amorphous InGaZnO4 (cooled at 270 K/ps), O atom (of a hydroxyl; neighbours Zn at 1.99 Å (which has 4 O), In at 2.17 Å (6 O), In at 2.45 Å (6 O); H at 1.006 Å; 1.01 Å from the defect) at interstitial H (charge -1; as a hydroxyl; nearest metals Ga at 2.5 Å, Zn at 2.6 Å, Zn at 2.7 Å, In at 2.7 Å and Zn at 2.8 Å) / DFT (r2SCAN) (remark: not checked against measurements; a learned potential made the glass; it may ionize in a larger cell; metals trap two of the electrons, and in HSE06 such forms are almost never as stable as charge +1; includes a lasting rearrangement of the glass; without the cell's charged background, about 0.2 eV higher per unit of positive charge; with the core hole its sign may differ) / initial-state O 1s binding-energy shift (relative to its element's mean in the defect-free film) 0.06 eV / initial-state O 1s binding-energy shift (relative to the same atom without the defect) 0.52 eV